| formula | symmetry | system | functional | remark | result |
|---|---|---|---|---|---|
| tetragonal MgIn$_2$SiP$_4$(103) surface | I$\bar{4}$2m | - | r2SCAN | - | surface energy 0.92 J/m2 |
| orthorhombic Cs$_3$Ag | Cmcm | - | r2SCAN | the magnetic order is undecided | net moment 0.05 μB/atom |
| tetragonal NiAg$_5$Al$_2$ | P4/mmm | - | phonons alone in r²SCAN, at 300 K | - | mean free path of electrons at 300 K in r2SCAN 20.8 nm |
| cubic Y$_2$Ni$_2$O$_7$ | Fd$\bar{3}$m | - | r²SCAN+U | - | share of the heat-carrying phonons' scattering that is by four-phonon collisions at 300 K by the Boltzmann equation in r2SCAN+U 11.4 %; rise in the lattice thermal conductivity in r2SCAN+U at 300 K with one isotope of each element 0.7 % |
| NiCu7 | Fm-3m | - | r2SCAN | - | phonon-limited resistivity at 300 K along the best direction in r2SCAN, with any correction for spin-orbit coupling 2.78 μΩ cm |
| monoclinic Hf$_6$N$_5$ | C2/m | - | r2SCAN | - | mean ε2 of the transitions between bands from 800 to 2500 nm 40.6; mean absorption of a small sphere in water from 700 to 1350 nm 4.1 μm² per μm³; mean absorption of a small sphere in water from 400 to 700 nm 18.0 μm² per μm³ |
| orthorhombic HgGa$_2$SiP$_4$ | Pmn2$_1$ | temperature: 300, grain: 50 | Boltzmann equation in the hybrid HSE06 | - | mean lattice thermal conductivity at 300 K by the Boltzmann equation in HSE06 12.01 W/(m K); lattice thermal conductivity in its worst direction at 300 K by the Boltzmann equation in HSE06 10.17 W/(m K); ratio of the best direction's lattice thermal conductivity to the worst's at 300 K by the Boltzmann equation in HSE06 1.33; mean width of the phonons, as a share of their frequency, at 300 K by the Boltzmann equation in HSE06 0.69 %; share of the lattice thermal conductivity that is tunnelling between modes at 300 K by the Boltzmann equation in HSE06 0.62 %; mean lattice thermal conductivity in HSE06 at 300 K in grains of 50 nm 2.9 W/(m K) |
| Na3In5F12 | Im-3 | wavelength: 633, thickness: 10 | r²SCAN+rVV10 | - | contrast of the reflectance between polarisations at 633 nm 0 points |